Simulation summary

[Cd(C₆H₄O₂)₂(H₂O)₂]²⁻ dianion in the aqueous phase, octahedral, singlet, ligand bound by 4 phenolic O; ligand, in any protonation state: catecholate | ωB97M-V/SMD//B3LYP-D4 with 12 explicit outer waters | total outer-water charge (IAO) -0.65 e
formation of Mo(PF₃)* and P* from MoP(PF₃)* on the Mo/N-terminated β-Mo₂N(001) slab | harmonic transition-state theory on optB88-vdW//rev-vdW-DF2 (remark: the same calculation in rev-vdW-DF2 missed its lab check on barriers; the saddle has no imaginary mode on a rigid slab; the barrier may be too low, as DFT didn't follow the whole path) | log10 of the rate constant of the forward reaction in s⁻¹ at 200 °C 3.4 | log10 of the rate constant of the forward reaction in s⁻¹ at 300 °C 5.1 | log10 of the rate constant of the forward reaction in s⁻¹ at 400 °C 6.2 | log10 kb (s⁻¹ per site, unit coverages) at 300 °C 5.4
alpha-Al₂O₃ (R3̄c), (Mg_Al–Zr_Al) defect complex, charge +1, spin 1/2, about C1 symmetry, nucleus: Al with 6 O at 1.85 to 1.96 Å, 1.94 Å from the atom with the most spin | PBEsol on HSE06 geometries | e²qQ/h of ²⁷Al 3.08 MHz | Voronoi atomic spin population ρ -0.003 electrons
wurtzite AlN (P63mc), Mo on Al's site, net spin 0 μB at charge +3 and 1 μB at charge +2 | HSE06 (remark: such values missed their lab check) | reorganization energy in charge state +3, from the optimized geometry of charge state +2 0.78 eV | Huang–Rhys factor on the q = +3 potential energy surface, starting from the q = +2 structure 11 | ħΩ (charge +3, +3/+2 configuration coordinate) 62 meV | reorganization energy in charge state +2, from the optimized geometry of charge state +3 0.78 eV | Huang–Rhys factor on the q = +2 potential energy surface, starting from the q = +3 structure 11 | ħΩ (charge +2, +3/+2 configuration coordinate) 61 meV
WC (P6̄m2), cleavage on the (01-12) plane, WC-type structure, cut between atomic planes 0.41 Å apart, with C outermost on one side and W on the other | r²SCAN (remark: not checked against measurements; r2SCAN probably overstates the clean faces' magnetism) | Griffith work of fracture after relaxation in a 1×1 in-plane cell (both fracture surfaces together) 8.49 J/m² | unrelaxed work of separation (both surfaces combined) 10.73 J/m² | peak tensile stress in unrelaxed cleavage 83.3 GPa | opening displacement at peak traction 0.53 Å | ideal work of separation per severed bond (no relaxation) 1.88 eV
(0001)-oriented α-quartz (SiO₂) with surface fluorine at an areal density of 9.7 atoms/nm², etch step (*O)SiF3 + CH3F(g) → *OCH3 + SiF4(g) (CH3F breaking the last Si-O back bond; once the site has reacted with 1 HF), 1.44 nm² cell | HSE06-D3(BJ)//r2SCAN+rVV10 with a CCSD(T) cluster correction (remark: not checked against measurements; other bonds change too) | reaction energy from separated reactants to separated products -0.17 eV | adsorbed product complex energy with respect to the isolated reactants -0.35 eV | desorption energy E_des of the volatile product 0.18 eV
clean c-TaN(100) substrate, distorted, after TiF₄ adsorption, coverage 0.65 per nm², intact | r2SCAN+rVV10 (remark: the thin slab distorts; the surface is metastable, as it has a lower form) | net atoms-in-molecules (Bader) charge on the adsorbate -1.19 e | adsorption-induced work function change 0.10 eV | modulus of the adsorbate's Hirshfeld-projected spin magnetic moment 1.17 Bohr magnetons
amorphous InGaZnO₄, O atom (bonded to 2 In and 1 Ga; 3.48 Å from the defect) at an O vacancy with one H 4.1 Å away (charge -1; as H on metal; the missing O was bonded to 2 Ga and 1 Zn; the metals nearest to the vacant site are In at 2.0 Å, In at 2.1 Å, In at 2.4 Å, Ga at 2.8 Å and Ga at 3.5 Å) | r²SCAN (remark: not checked against measurements; a learned potential made the glass; it may ionize in a larger cell; metals trap two of the electrons, and in HSE06 such forms are almost never as stable as charge +1; without the cell's charged background, about 0.2 eV higher per unit of positive charge; with the core hole its sign may differ) | O 1s XPS binding energy shift (initial-state approximation) referenced to the mean of all O sites in the defect-free film -0.38 eV | defect-induced initial-state shift in the O 1s binding energy of the same atom -0.50 eV
pristine Ni(111), ordered monolayer of the amine C10H6F17N (R-NH2 → RNH2*, R = 1H,1H,2H,2H-perfluorodecyl), 2.75 molecules per nm², 1 per cell | optB88-vdW on rev-vdW-DF2 geometries (remark: this kind of calculation missed its lab check; such changes were mostly too negative; noisy by about 0.05 eV) | work function shift relative to the uncoated surface -1.17 eV
polar orthorhombic (Pca21) Hf0.5Zr0.5O2 with Ti on 12.5% of the cation sites, (001) film at 0% biaxial strain, one quasi-random Hf14Zr14Ti4O64 cell, uniform polarization reversal with oxygen crossing the cation planes, through Pbcm | r2SCAN+rVV10 (remark: not checked against measurements) | transition-state energy for polarization switching, relative to the initial polar state 122.4 meV per formula unit | energy difference between the reversed and initial states at fixed dopant positions 1.0 meV per formula unit | c-axis spontaneous polarization, half the polarization change on switching 70.0 μC/cm2
bare wurtzite ZnO(10-10), ordered monolayer of the phosphonic acid C11H26NO3P (R-PO(OH)2 → RPO3H* + H*, R = 11-aminoundecyl, H* on a surface anion), 2.39 molecules per nm², 2 per cell | BEEF-vdW on rev-vdW-DF2 geometries (remark: not checked against measurements; protons moved, so the layer isn't quite the equation's product) | reaction energy per molecule relative to the uncoated surface and gas-phase molecules (negative = favorable) -3.73 eV
amorphous indium gallium zinc oxide with an atomic ratio of In:Ga:Zn = 3:2:1, O atom (bonded to 1 In and 2 Ga; 3.13 Å from the defect) at an O vacancy (charge +2; the missing O was bonded to 2 In and 1 Ga; nearest metals Ga at 2.3 Å, In at 2.5 Å, In at 2.6 Å, Zn at 2.9 Å and In at 3.1 Å) | r²SCAN (remark: not checked against measurements; a learned potential made the glass; without the cell's charged background, about 0.2 eV higher per unit of positive charge; with the core hole its sign may differ) | O 1s XPS binding energy shift (initial-state approximation) referenced to the mean of all O sites in the defect-free film 0.00 eV | defect-induced initial-state shift in the O 1s binding energy of the same atom 0.04 eV
cubic SrTiO₃ (Pm-3m) with Zr at 3.7% of the Ti positions and a dopant density of 6.2 × 10²⁰ /cm³, periodic array of neutral dopants, at the undoped r2SCAN lattice, no spin-orbit coupling | r²SCAN (remark: not checked against measurements) | theoretical band gap Eg of the undoped host 2.279 eV
gaseous TiCp2Cl2, name: dichlorobis(cyclopentadienyl)titanium | binary-encounter-Bethe (BEB) theory on G0W0 levels//ωB97X-D3(BJ) (remark: not checked against measurements) | 70 eV total electron ionisation (EI) cross-section 35.1 Å² | 100 eV total electron ionisation (EI) cross-section 33.8 Å² | 200 eV total electron ionisation (EI) cross-section 26.5 Å² | 500 eV total electron ionisation (EI) cross-section 15.4 Å² | 1000 eV total electron ionisation (EI) cross-section 9.29 Å²
4H-SiC (P6₃mc), defect pair of Mg replacing Si and vanadium replacing Si, 4H polytype, charge -2, spin 1/2, on the quasi-cubic site of Si and the quasi-cubic site of Si, about C1 symmetry, nucleus: Si with 4 C at 1.81 to 1.90 Å, 3.1 Å from the atom with the most spin | HSE06 (remark: the isotropic part lacks core polarization) | ²⁹Si isotropic hf coupling (Axx + Ayy + Azz)/3 -26.5 MHz | axial spin-dipolar term b of the ²⁹Si A-tensor (A∥ = a_iso + 2b) -1.69 MHz
amorphous indium gallium zinc oxide with an atomic ratio of In:Ga:Zn = 3:1:1, Zn atom (bonded to 3 O; to 4 O without the defect; 3.50 Å from the defect) at an O vacancy with one H 3.9 Å away (charge -1; as H on metal; the missing O was bonded to 2 In and 1 Zn; the metals nearest to the vacant site are Ga at 1.1 Å, Zn at 1.8 Å, Zn at 2.0 Å, In at 3.3 Å and Zn at 3.4 Å) | r²SCAN (remark: such values missed their lab check; a learned potential made the glass; it may ionize in a larger cell; metals trap two of the electrons, and in HSE06 such forms are almost never as stable as charge +1) | zinc-67 quadrupolar coupling C_Q 49.4 MHz | quadrupolar asymmetry parameter ηQ 0.59
β-Si₃N₄(0001) slab capped with 6.0 NH₂/nm² and 6.0 NH/nm², etch step (*N)2(*NH)SiF + HF(g) + MeOH(g) → (*N)2SiF2···*NH2 + CH3OH(g) (HF adding across the Si-N back bond (to *NH), with MeOH as the proton's relay), 1.50 nm² cell | RPBE//r2SCAN+rVV10 (remark: not checked against measurements) | total adsorption energy of the two co-adsorbed reactants (negative for exothermic adsorption) -0.58 eV | reaction energy from separated reactants to separated products 0.69 eV | adsorbed product complex energy with respect to the isolated reactants 0.49 eV | desorption energy E_des of the volatile product 0.20 eV
perovskite compound NaTaO₃, (110) film at +2% biaxial strain, space group Pna21 | LDA (remark: not checked against measurements) | deformation energy vs. the unstressed lattice 30.7 meV per formula unit | average in-plane stress (tensile positive) 5.0 GPa
Co(EtCp)2 adsorbed on Si-terminated CoSi2(111) precovered with 2.7 N(CH3)2 per nm², 1.49 nm² cell | rev-vdW-DF2 (remark: this method missed its lab check on clean surfaces) | Ead (negative = bound) -1.39 eV
a shorted capacitor of wurtzite Al0.67Sc0.33N (0001) between Mo(110) electrodes, 8 cation planes thick, ordered alloy with zigzag chains of the rarer cation, bcc Mo strained to fit the film, abrupt single-domain model, with Ru in place of the metal of the electrode's first plane at its top interface, polarized away from the top interface, at the interface that the polarization points away from | r2SCAN+rVV10 (remark: not checked against measurements; an electrode reconstructed) | areal number density of film Al to electrode Ru contacts 14.5 per nm² | smallest interatomic separation between film-side Al and electrode-side Ru 2.71 Å | average Al–Ru contact length (Al in the film, Ru in the electrode) 2.93 Å
baddeleyite-type HfO₂, (In_Hf–Liᵢ) defect complex, charge +1, spin 1/2, about C1 symmetry, nucleus: Hf with 7 O at 2.07 to 2.19 Å, 2.16 Å from the atom with the most spin | HSE06 (remark: the isotropic part lacks core polarization) | isotropic component of the ¹⁷⁷Hf hyperfine tensor -20.7 MHz | ¹⁷⁷Hf anisotropic hyperfine parameter b (A∥ = a + 2b) -0.77 MHz
monoclinic Ga₂O₃, (Ca_Ga–Zr_Ga) defect complex, charge +1, spin 1/2, on the Ga site with 6 O at a mean 2.00 Å and the Ga site with 6 O at a mean 2.00 Å, about C1 symmetry, nucleus: Ga with 4 O at 1.80 to 1.91 Å, 1.91 Å from the atom with the most spin | HSE06 (remark: the isotropic part lacks core polarization) | gallium-69 contact hyperfine constant -73.2 MHz | b(⁶⁹Ga) (axial hf term, A∥ = a + 2b) 1.84 MHz
amorphous indium-zinc oxide (1:3 In:Zn), O atom (of a hydroxyl; neighbours Zn at 2.02 Å (which has 4 O), Zn at 2.06 Å (4 O), In at 2.20 Å (5 O); H at 0.990 Å; 0.99 Å from the defect) at interstitial H (charge +1; as a hydroxyl; nearest metals Zn at 2.4 Å, Zn at 2.4 Å, Zn at 2.6 Å, Zn at 2.6 Å and In at 2.6 Å) | r2SCAN with half a core hole (remark: such values missed their lab check; a learned potential made the glass) | ΔE_onset (O K-edge XAS, relative to the same atom without the defect) 1.88 eV | E_centroid(with defect) − E_centroid(without defect) for the same atom's O K-edge absorption 1.46 eV
cubic diamond (C), (Ge_C–S_C) defect complex, charge -1, spin 1/2, about Cs symmetry, nucleus: C with 4 C at 1.50 to 1.58 Å, 1.5 Å from the atom with the most spin | PBEsol on HSE06 geometries | isotropic ¹³C hyperfine coupling constant 58.7 MHz | axial component b of the carbon-13 hyperfine tensor (A∥ = a + 2b) 0.94 MHz | Voronoi atomic spin population ρ 0.011 electrons